{"compound": "YH2Cl", "space_group": "P21/m", "method": "G0W0 with the Bethe-Salpeter equation (from r²SCAN)", "computed optical band gap (G0W0-BSE) [eV]": 4.53, "lowest G₀W₀-BSE excitation energy at Q = 0 [eV]": 4.56, "computed binding energy of the exciton associated with the optical gap [eV]": 0.51}